Computed values

When Nb2S6V (space group P-31m) is calculated with DFT-LDA (remark: doubtful: it includes the strain energy of another functional's geometry), the formation energy from the elements is -1.1 eV/atom.
We ran HSE06 hybrid DFT on As2Ni7Te (space group I4/mmm) (remark: doubtful: it includes the strain energy of another functional's geometry) and found that its formation energy from the elements is -0.2 eV/atom.
We ran MACE-MPA-0 (machine-learned potential) on Hf3Te2Se4 (space group Pm) (remark: doubtful: it includes the strain energy of another functional's geometry) and found that its formation energy from the elements is -1.2 eV/atom.
When GdLa5Mg2Pt (space group Amm2) is calculated with PET-OMat-S (machine-learned potential), the formation energy from the elements is -0.3 eV/atom.
When Nb2TeSeS2 (space group Pm) is calculated with DFT-LDA (remark: doubtful: it includes the strain energy of another functional's geometry), the formation energy from the elements is -0.9 eV/atom.
We ran MACE-MPA-0 (machine-learned potential) on Hf5Rh4Zn (space group P4/mmm) and found that its formation energy from the elements is -0.7 eV/atom.
When NbS8W3 (space group R-3m) is calculated with r²SCAN+D3(BJ), the formation energy from the elements is -0.8 eV/atom.
We ran HSE06 hybrid DFT on scheelite-type O4ScV (space group I4_1/a) and found that its formation energy from the elements is -3.0 eV/atom.